{"compound": "non-crystalline InGaZnO4", "system": "reaction Ga-O + NH3 → Ga-NH2 + H-O of one molecule with one Ga-O bond, at one typical 1.84 Å bond of the attacked GaO4 unit, leaving O shared by 2 Ga and 1 Zn, its other bonds at 115° and 122° to this one", "method": "transition-state theory on r2SCAN+rVV10", "remark": "not checked against measurements; a learned potential made the glass; other bonds change too; may be several orders of magnitude too high; the search is unsure in glasses with a metal; the attacked bond doesn't fully break; includes a lasting rearrangement of the glass; no tunnelling or back reaction", "log10 of the rate per bond in s⁻¹ (in equilibrium with the gas at 1 bar, 25 °C)": -28.7}
{"compound": "non-crystalline HfSiO4", "system": "reaction Si-O + NH3 → Si-NH2 + H-O of one molecule with one Si-O bond, for cleavage of one 1.6 Å bond selected for a low transition-state energy, where the attacked Si has 4 O neighbors and the departing O has 2 Si neighbors, with an Si–O–Si angle of 130°", "method": "transition-state theory on r2SCAN+rVV10", "remark": "not checked against measurements; a learned potential made the glass; other bonds change too; the search is unsure in glasses with a metal; the attacked bond doesn't fully break; no tunnelling or back reaction", "log10 of the rate per bond in s⁻¹ (in equilibrium with the gas at 1 bar, 400 °C)": 2.6, "log10 of the rate per bond in s⁻¹ (in equilibrium with the gas at 1 bar, 900 °C)": 4.4}
{"compound": "non-crystalline TiO2", "system": "reaction Ti-O + CH3OH → Ti-OCH3 + H-O of one molecule with one Ti-O bond, attack on Ti bonded to 6 O, cleaving one typical 1.95 Å bond to O that links 3 Ti, at 107° and 135° to that bond", "method": "transition-state theory on r2SCAN+rVV10", "remark": "not checked against measurements; a learned potential made the glass; other bonds change too; may be several orders of magnitude too high; the search is unsure in glasses with a metal; rough, as the saddle's unstable mode wasn't resolved; the attacked bond doesn't fully break; a higher saddle may lie on the way; no tunnelling or back reaction", "log10 of the rate per bond in s⁻¹ (in equilibrium with the gas at 1 bar, 25 °C)": -62.2}